First-principles data

Task: estimate the HSE06-D3(BJ)//r2SCAN+rVV10 result for the etch reaction SnF4(s) + 4 CF3COOH(g) → Sn(CF3COO)4(g) + 4 HF(g) of SnF4 in its bulk form (I4/mmm) (remark: only r2SCAN+rVV10 has a lab check's verdict).
Answer: total reaction energy per atom removed 1.65 eV

Task: estimate the rev-vdW-DF2//r2SCAN+rVV10 result for the reaction Co* + 2 F* + 2 Hhfac(g) → Co vacancy + Co(hfac)2(g) + 2 HF(g) at a top Co atom (originally bonded to 5 F) on CoF2(110) (1.25 nm² cell) (remark: r2SCAN+rVV10 missed its lab check on which materials etch; another spin state is close in energy; its electronic state is in doubt).
Answer: total reaction energy per atom removed 1.68 eV

Task: estimate the ωB97M-V//r2SCAN+rVV10 result for the reaction Al* + 3 F* + 2 C2H6(g) → Al vacancy + AlF(C2H5)2(g) + 2 HF(g) at a top Al atom (originally bonded to 5 F) on α-AlF3, (11-20) surface (1.39 nm² cell) (remark: r2SCAN+rVV10 missed its lab check on which materials etch).
Answer: total reaction energy per atom removed 7.93 eV

Task: estimate the RPBE//r2SCAN+rVV10 result for the reaction La* + 3 Cl* + 2 H(Me2amd)(g) → La vacancy + LaCl(Me2amd)2(g) + 2 HCl(g) (Me2amd = N,N'-dimethylacetamidinate) at a top La atom (originally bonded to 8 Cl) on (10-10)-oriented LaCl3 surface (1.96 nm² cell) (remark: r2SCAN+rVV10 missed its lab check on which materials etch).
Answer: total reaction energy per atom removed 3.23 eV

Task: estimate the HSE06-D3(BJ)//r2SCAN+rVV10 result for the reaction Ni* + 2 F* + TMEDA(g) → Ni vacancy + NiF2(TMEDA)(g) (TMEDA = tetramethylethylenediamine) at a top Ni atom (originally bonded to 5 F) on (110)-oriented NiF2 surface (1.20 nm² cell) (remark: not checked against measurements; another spin state is close in energy).
Answer: total reaction energy per atom removed 3.00 eV

Task: estimate the r2SCAN+rVV10 result for the reaction Ga* + 3 F* + NH3(g) → Ga vacancy + GaF2(NH2)(g) + HF(g) at a top Ga atom (originally bonded to 3 F and 2 O) on F-terminated β-Ga2O3(010) (11.6 F/nm²) (1.37 nm² cell) (remark: this method missed its lab check on which materials etch; the surface is metastable, as it has a lower form).
Answer: total reaction energy per atom removed 5.23 eV

Task: estimate the HSE06-D3(BJ)//r2SCAN+rVV10 result for the reaction Zr* + 4 F* + 3 HNMe2(g) → Zr vacancy + ZrF(NMe2)3(g) + 3 HF(g) at a top Zr atom (originally bonded to 6 F) on β-ZrF4 (-111) surface (1.80 nm² cell) (remark: r2SCAN+rVV10 missed its lab check on which materials etch).
Answer: total reaction energy per atom removed 5.77 eV

Task: estimate the r2SCAN+rVV10 result for the reaction Mn* + 2 Cl* + Hacnac(g) → Mn vacancy + MnCl(acnac)(g) + HCl(g) (acnac = 4-iminopent-2-en-2-olate) at a top Mn atom (originally bonded to 5 Cl) on (10-14)-oriented MnCl2 surface (1.58 nm² cell) (remark: this method missed its lab check on which materials etch).
Answer: total reaction energy per atom removed 2.76 eV